DFT results

BiAlO3(11-20) with an AuZn(110) overlayer | r2SCAN+rVV10 | shortest interfacial contact distance: 1.93 Å
film of ZnSnAs2(110) on InGaAs2(112) [zincblende (110)], fit 2 | r2SCAN+rVV10 with dielectric-dependent hybrid r2SCAN band edges (remark: not checked against measurements) | valence band lineup (ZnSnAs2 measured from InGaAs2): 0.03 eV | conduction band lineup (ZnSnAs2 measured from InGaAs2): 0.07 eV
Pnma IrSi(011) on P-421m AgYTe2(101) | r2SCAN+rVV10 | shortest interfacial contact distance: 2.48 Å | interface dipole (ID): -0.09 eV
NiSi on Si(110), with segregated In | r²SCAN | specific interfacial energy: 1.30 J/m^2
AlN(000-1)–La2Ni3 interface | r²SCAN | specific interfacial energy: 1.30 J/m^2
BAs(001)–MoB interface | r²SCAN | specific interfacial energy: 1.65 J/m^2
film of BeSe(110) on Bi2SiO5(100) | r2SCAN+rVV10 with HSE06 band edges | valence band lineup (BeSe measured from Bi2SiO5): 1.31 eV
a-Al2O3–crystalline CuV interface, with 7 interfacial O atoms per nm² | r²SCAN (remark: a learned potential made the glass; this method failed its lab check) | effective work function: 4.356 eV
TmIn3(100) on a MgF2(100) substrate | r2SCAN+rVV10 with HSE06 band edges (remark: this method failed a lab check: a barrier's change between two metals on one substrate; 4f levels left out) | n-SBH: 1.74 eV | p-SBH: 7.90 eV
SrVO3 on AlN(000-1) | r2SCAN with HSE06 band edges (remark: this method failed its lab check) | n-SBH: 4.87 eV | p-SBH: 0.74 eV
Pd4S(100) on a KErS2(10-14) substrate | r2SCAN+rVV10 with HSE06 band edges (remark: this method failed a lab check: a barrier's change between two metals on one substrate; 4f levels left out) | n-SBH: 1.42 eV | p-SBH: 1.78 eV
film of LiF(100) on Ge(100) | HSE06 (remark: this method missed its lab check) | conduction band lineup (LiF measured from Ge): 5.62 eV